Computed values

[r2SCAN+rVV10] single Cu adatom on Ti-substituted Al(111) (Ti in 1/4 of the top layer) (remark: the added element's arrangement is assumed): distance to the nearest Al atom (at the easiest hop's saddle) = 2.32 Å, height above the clean surface's outermost atom (at the easiest hop's saddle) = 1.60 Å, magnitude of its Hirshfeld spin moment (at the easiest hop's saddle) = 0.00 μB
[r2SCAN on HSE06 geometries] monoclinic ZrO2 (P21/c), N on O's site next to Ta on Zr's site, charge +1, spin 1/2, on the O site with 3 Zr at a mean 2.09 Å, about C1 symmetry, nucleus: Zr with 6 O at 2.03 to 2.26 Å and 1 N at 2.25 Å, 2.25 Å from the atom with the most spin (remark: hardly checked against measurements for such a metal; this charge is never the stable one; the isotropic part is numerically unsure by about 3 MHz; the isotropic part lacks core polarization; in a test radical the isotropic part was over 25% off the all-electron value): isotropic ⁹¹Zr hyperfine coupling a = 9.54 MHz
[DD-RSH-CAM] HfZrO4 (P-1), interstitial Co, an ordered alloy (remark: a lower state may be missing; this method missed its lab check on levels): zero phonon line (hole capture at charge +1) = 4.37 eV, relaxation energy (hole capture at charge +1) = 1.12 eV, emission peak if radiative (hole capture at charge +1) = 3.26 eV, emission width at 300 K (hole capture at charge +1) = 0.69 eV
[RPBE//rev-vdW-DF2] reaction Ta((CH3)3CN)* → Ta* + (CH3)3CN* on Al-terminated Al3Ta(110) precovered with 17.2 Al per nm², cell cross-section 1.4 nm^2 (remark: the surface itself rearranges; an adsorbed state may be short-lived; the barrier may be far too high, as the path may not begin at the reactant's lowest pose; a lower path, on which other bonds change too, may exist; only an estimate, as no saddle converged): reverse activation barrier from the separately adsorbed products = 1.80 eV
[rev-vdW-DF2] α-cristobalite SiO2(101) with 4.9 single silanols per nm², band of the bend of CH bonded to two C and Ru (mixed with the C-C stretch of CH bonded to two C and Ru; the highest in wavenumber of 6 such; 2 modes per cell) at the reacting site before the step O-Ru(C5H5)(CO)2* + H2O → O-Ru(OH)(CO)2* + CpH (earlier: RuCpEt(CO)2 binds at O-H and loses Et as C2H6), 1.6 nm² cell (remark: such values missed their lab check in r2SCAN+rVV10): harmonic wavenumber (intensity-weighted mean) = 1411 cm-1
[harmonic transition-state theory on rev-vdW-DF2] breakdown of Co(CH₂CHCH₂)(CO)₃ already adsorbed on Co/Si-terminated CoSi₂(110) into Co(CO)₃* and CH₂CHCH₂* (remark: this method missed its lab check on barriers; the path may rise further; only an estimate, as no saddle converged; further bonds break past the saddle): log10 of the backward rate constant in s⁻¹ (300 °C, per site at unit coverages) = -10.0, log10 of the reaction probability per collision from the gas (300 °C) = -1.5
[optB88-vdW//rev-vdW-DF2] surface reaction CH₃CH₂I_ads → CH₃CHI_ads + H_ads on Ir(111) with 2.9 × 10¹⁴ cm⁻² of preadsorbed CH₂CHCH₂, cell cross-section 1.03 nm^2 (remark: not checked against measurements): reaction energy (each species adsorbed separately) = -0.03 eV
[r2SCAN molecular dynamics] InGaZnO₄ (IGZO), knocked-on oxygen atom, layered Ga/Zn-ordered phase, axes b < a < c, first shell 1 Ga and 3 In, N = 182, 0 K, initial velocity along [-0.93 1 -0.13], 51° from the nearest neighbour bond, O atom 3.3 Å along the track at 0.7 Å impact parameter (remark: may be off, as a trajectory didn't conserve energy well): farthest excursion of the struck atom (after a recoil of 20.6 eV) = 5.55 Å
[r2SCAN molecular dynamics] rearranged form of bare β-Si3N4(0001), one impact of a neutral 15 eV Ar atom, incident along the normal, aimed at a point 0.1 Å from the highest Si atom, on a line that passes 0.10 Å from Si 0.6 Å below the top and 1.66 Å from N at the top, slab at 0 K, at the moment of the greatest force on the projectile (remark: one trajectory, not a mean): force on the projectile = 28.8 eV/Å, distance from the projectile to the nearest Si atom = 1.62 Å, depth of the projectile (below the host's highest atom, negative above it) = -0.89 Å, kinetic energy of the projectile = 3.75 eV
[HSE06 on r2SCAN geometries] amorphous In-Ga oxide (In:Ga = 1:1), O atom (bonded to 2 In and 1 Ga at 1.81 to 2.17 Å), defect-free, quenched sample 8 (remark: such values missed their lab check; a learned potential made the glass; the sign means little, as η is near 1): quadrupole coupling C_Q of ¹⁷O = 2.79 MHz
[HSE06 ΔSCF on r2SCAN geometries] monoclinic hafnium oxide, defect pair of oxygen-site sulfur and hafnium-site barium (S_O–Ba_Hf), charge +2, on the O site with 3 Hf at 2.04 to 2.14 Å, atom: O with 1 S at 1.65 Å, 2 Hf at 2.13 to 2.31 Å and 1 Ba at 2.57 Å, 1.6 Å from the defect (remark: such values missed their lab check): core-level O 1s binding-energy shift (relative to the same site in the perfect crystal) = 2.31 eV, core-level O 1s binding-energy shift (relative to the mean over O's sites in the perfect crystal) = 2.05 eV
[HSE06+rVV10 on r2SCAN+rVV10 geometries] single Cs atom on freestanding monolayer 1H-WSe₂ with one W and its six coordinating Se atoms removed, adatom at its adsorption site, supercell with 74 sheet atoms: highest filled level relative to the vacuum (on the atom's side) = -5.01 eV, lowest empty level relative to the vacuum (on the atom's side) = -4.35 eV
[ωB97M-V/SMD//B3LYP-D4] the second transition state in the aqueous oxidation of the Si-Si bond of Si(OH)F-Si on an edge of a ten-atom cage cut from silicon and capped with H, as on a (100) face (a cluster model of silicon) by ClO⁻, 3 further explicit waters, etchant at 1 mol/L, multistep oxidation; at this point: Si-O forms, Si-Si breaks and O-Cl breaks: Si-Si Wiberg bond order (bond to the leaving group) = 0.73, intrinsic atomic orbital charge on the central Si = 1.22 e, intrinsic atomic orbital charge on the leaving Si = 0.00 e
[DFT (r2SCAN)] amorphous gallium zinc oxide with an atomic Ga:Zn ratio of 1:2, Zn atom (bonded to 4 O; 3.31 Å from the defect) at interstitial H (charge +1; as a hydroxyl; nearest metals Ga at 2.5 Å, Zn at 2.5 Å, Zn at 2.8 Å, Ga at 3.0 Å and Zn at 3.3 Å) (remark: such values missed their lab check; a learned potential made the glass; includes a lasting rearrangement of the glass): quadrupole coupling C_Q of ⁶⁷Zn = -10.6 MHz, field-gradient asymmetry η = 0.12
[hybrid DFT (HSE06)] C (carbon) (Fd3̄m), silver on a lattice site (Ag_C), charge +1, spin 1, about C3v symmetry, nucleus: C with 4 C at 1.51 to 1.56 Å and 1 Ag at 2.50 Å, 1.51 Å from the atom with the most spin, mean of 3 alike: isotropic ¹³C hyperfine coupling a = -8.42 MHz, axial ¹³C hyperfine coupling b (A∥ = a + 2b) = 0.63 MHz, net spin on the atom (in its Voronoi cell) = -0.002 electrons, net s spin on the atom (in its PAW sphere) = -0.003 electrons, net p spin on the atom (in its PAW sphere) = -0.008 electrons
[DFT-PBEsol] Mg-doped polar orthorhombic HfO₂ (Pca2₁) with Mg on 6.25% of cation sites and charge-compensating vacancies on 3.12% of O sites, biaxially strained (-2%) (001) film, one Hf₃₀Mg₂O₆₂ special quasi-random supercell, monodomain state, direction 1 the long axis and direction 3 the polar axis, with P measured from fluorite (remark: not checked against measurements): elastic constant C11 = 385 GPa, elastic constant C22 = 390 GPa, elastic constant C33 = 415 GPa, elastic constant C23 = 150 GPa, elastic constant C13 = 124 GPa, elastic constant C12 = 186 GPa